DFT results

## NbRhNi2 in Pmmn
HSEsol results
density of states N(E) averaged over approximately EF ± 0.4 eV: 0.346 states/eV per atom

## tetragonal GaMg₂Ti in P4/mmm, neutral Ga_Mg center, periodic cell with 32 atoms
DFT-PBEsol results
density of states N(E) averaged over approximately EF ± 0.4 eV: 0.536 states/eV per atom

## monoclinic HfNbSeTe₃ in Pm
vdW-DF-cx results
density of states N(E) averaged over approximately EF ± 0.4 eV: 0.515 states/eV per atom

## cubic InOSr₃ in Pm3̄m, Cd_In center, 1 of 8 replaced
BEEF-vdW results
density of states N(E) averaged over approximately EF ± 0.4 eV: 0.645 states/eV per atom

## La3AuAl3Si2 in P31m, neutral Al-on-Si antisite, 27-atom cell
rev-vdW-DF2 results
density of states N(E) averaged over approximately EF ± 0.4 eV: 0.469 states/eV per atom

## orthorhombic IrTa in Pmma, Co_Ir center (site 2 of 2), 1 of 12 replaced
DFT-HSE06 results
density of states N(E) averaged over approximately EF ± 0.4 eV: 0.621 states/eV per atom

## hR24-WB3 in R-3m
DFT-HSE06 results
density of states N(E) averaged over approximately EF ± 0.4 eV: 0.083 states/eV per atom

## tetragonal C₂GeSi₃ in P4̄m2, neutral V_Ge center, periodic cell with 48 atoms
DFT-r2SCAN results
remark: doubtful
density of states N(E) averaged over approximately EF ± 0.4 eV: 0.154 states/eV per atom

## Mg3Ag4Al in I4/mmm, Ca substituting for Mg (14-fold site), 1 in 15
DFT (LDA) results
density of states N(E) averaged over approximately EF ± 0.4 eV: 0.256 states/eV per atom

## Sr2Zn4GeSi3 in P-4m2
HSEsol results
density of states N(E) averaged over approximately EF ± 0.4 eV: 0.162 states/eV per atom

## tetragonal Bi₂Pd₉Zn in P4/mmm, Cd_Pd center (site 4 of 4), 11.1% Cd-doped
r2SCAN+D3(BJ)+SOC results
density of states N(E) averaged over approximately EF ± 0.4 eV: 0.447 states/eV per atom

## Ru2Rh3Co5 in P3m1, Ni substituting for Ru (site 2 of 2), 16.7% Ni
DFT-r2SCAN results
density of states N(E) averaged over approximately EF ± 0.4 eV: 0.959 states/eV per atom
spin polarization near EF: -25.82 %
total spin moment per cell: 34.08 Bohr magnetons
largest local spin magnetic moment μ_spin: 2.061 Bohr magnetons

## orthorhombic C₃N₅Nb₈ in Amm2, B_C center (site 2 of 3), 1 of 6 replaced
DFT-r2SCAN results
density of states N(E) averaged over approximately EF ± 0.4 eV: 0.466 states/eV per atom

## cubic Cr₄HfMo in F4̄3m, Na_Hf center, 1 of 4 replaced
DFT-PBEsol results
density of states N(E) averaged over approximately EF ± 0.4 eV: 0.845 states/eV per atom

## orthorhombic AuPdRhZr in Pmmm, neutral V_Pd center, periodic cell with 32 atoms
HSE12s results
remark: doubtful: the average over energy may be far from the value at the Fermi level itself, and can even change the other way
density of states N(E) averaged over approximately EF ± 0.4 eV: 0.302 states/eV per atom

## Ba2Ag3Al4Sn in P-4m2
OFR2 results
density of states N(E) averaged over approximately EF ± 0.4 eV: 0.537 states/eV per atom

## tetragonal Pd₁₂VW₂ in I4/m
DFT-PBEsol results
density of states N(E) averaged over approximately EF ± 0.4 eV: 0.803 states/eV per atom
E_mix (ref. VPd₄ and WPd₄, both I4/m): -0.573 meV per atom

## orthorhombic Ag₂PdPt₅ in Fmmm
DFT-PBEsol results
remark: doubtful: it relaxed to a cell whose proportions differ from the given one's by over 8%
density of states N(E) averaged over approximately EF ± 0.4 eV: 1.120 states/eV per atom

## orthorhombic tin telluride in Fmmm
mBEEF results
density of states N(E) averaged over approximately EF ± 0.4 eV: 0.257 states/eV per atom

## Hf2ZrS4Te2 in P3m1
DFT-r2SCAN results
density of states N(E) averaged over approximately EF ± 0.4 eV: 0.202 states/eV per atom

## L12 FePd₃ in Pm3̄m, Pb_Fe center, 1 of 8 replaced
HISS results
density of states N(E) averaged over approximately EF ± 0.4 eV: 0.360 states/eV per atom
spin polarization near EF: -35.40 %
largest local spin magnetic moment μ_spin: 3.943 Bohr magnetons

## hexagonal FeGe₃Mn₅ in P6₃/mcm
optB86b-vdW results
density of states N(E) averaged over approximately EF ± 0.4 eV: 0.870 states/eV per atom
spin polarization near EF: -16.70 %
largest local spin magnetic moment μ_spin: 2.593 Bohr magnetons

## SrNiAl2 in R-3m, Pb substituting for Al, 1 in 16
DFT-PBEsol results
density of states N(E) averaged over approximately EF ± 0.4 eV: 0.635 states/eV per atom

## hexagonal AlCo₃Zr₂ in P6₃/mmc
TM results
remark: doubtful: the average over energy may be far from the value at the Fermi level itself, and can even change the other way
density of states N(E) averaged over approximately EF ± 0.4 eV: 0.931 states/eV per atom

## ScHf2Cu9 in C2/m
r2SCAN+SOC results
density of states N(E) averaged over approximately EF ± 0.4 eV: 0.747 states/eV per atom

## triclinic N₃NbTa₃V₂ in P1
DFT-PBEsol results
density of states N(E) averaged over approximately EF ± 0.4 eV: 0.498 states/eV per atom
E_mix (ref. TaNbN and TaVN, both Cm): 14.29 meV per atom

## monoclinic MgRh₂SiSnY in C2/m
DFT-PBEsol results
density of states N(E) averaged over approximately EF ± 0.4 eV: 0.466 states/eV per atom
E_mix (ref. MgYRh₂Sn₂ and MgYRh₂Si₂, both P3̄m1): -19.29 meV per atom

## rhombohedral AlBaCuZn in R3m, Si_Al center, 1 of 8 replaced
DFT-HSE06 results
density of states N(E) averaged over approximately EF ± 0.4 eV: 0.443 states/eV per atom

## tetragonal CaGe₄Rh₄Y in P4/mmm, Zr_Y center, 1 of 4 replaced
SG4 results
density of states N(E) averaged over approximately EF ± 0.4 eV: 0.432 states/eV per atom

## tetragonal AgAl₃Cu in I4mm, neutral V_Ag center, periodic cell with 45 atoms
SG4 results
remark: doubtful
density of states N(E) averaged over approximately EF ± 0.4 eV: 0.346 states/eV per atom

## monoclinic AgGa₂La₂ in C2/m, neutral La_Ag center, periodic cell with 30 atoms
r2SCAN+SOC results
density of states N(E) averaged over approximately EF ± 0.4 eV: 0.759 states/eV per atom

## Sr2Rh5Sb4 in Fmmm, Ge substituting for Sb, 1 in 12
DFT (LDA) results
remark: doubtful: a reported test of magnetic order or of stability may not show what is said of it
density of states N(E) averaged over approximately EF ± 0.4 eV: 0.543 states/eV per atom